Simulation summary

formula	space group	case	theory	remark	result
Ga2IrBa	R-3m, rhombohedral	-	PET-OMat-S (machine-learned potential)	-	bulk modulus 62 GPa
Ni2Nb	P6/mmm, hexagonal	fixed MoNi2 cell	DFT-LDA	without LO-TO splitting	highest zone-center phonon frequency 315 cm-1
InAgAuCu	I-4m2, tetragonal	fixed PdAuAgIn cell	r²SCAN	-	calculated band gap 0.00 eV
AlTi3In3As7	R3m, rhombohedral	-	MACE-MPA-0 (machine-learned potential)	-	elastic constant C44 5.97 GPa; Poisson's ratio (Hill average) 0.419; longitudinal speed of sound in a polycrystal 3.517 km/s; transverse speed of sound in a polycrystal 1.311 km/s; elastic Debye temperature 150.5 K
CuCoHfSi2	I-4m2, tetragonal	-	TM	-	volume 13.4 Å³/atom
PdYAs	F-43m, cubic	-	PET-MAD-S 1.6+D3(BJ) (machine-learned potential)	-	shear modulus (Hill average) 38.07 GPa; Young's modulus (Hill average) 102.5 GPa; elastic constant C11 148.0 GPa; elastic constant C12 92.79 GPa; elastic constant C44 47.23 GPa; Poisson's ratio (Hill average) 0.346
AuCaSb	P6_3mc, hexagonal	-2.4% uniaxial strain parallel to [1-100]	optB86b-vdW	-	calculated band gap 0.00 eV
InNbO2	R-3m, rhombohedral	-	vdW-DF-C09	-	volume 14.2 Å³/atom
scheelite-type MoSrO4	I4_1/a, tetragonal	+0.75% isotropic strain within the (001) plane	sX-LDA	-	calculated band gap 5.04 eV
InAl5SbAs5	Cm, monoclinic	-	HSE	-	hole mass (harmonic mean over directions) 0.248 m_e; highest zone-centre vibration of the computed cell 386.8 cm⁻¹; energy of mixing from In6SbAs5 and Al6SbAs5 in the Cm structure 8.341 meV/atom
Ir3Ru	Pmmm, orthorhombic	-	r²SCAN	-	elastic Debye temperature 478.4 K
InZnTi4O2	P-6m2, hexagonal	-1.2% isotropic strain within the (10-10) plane	PET-OMAD-S (machine-learned potential)	-	volume 13.2 Å³/atom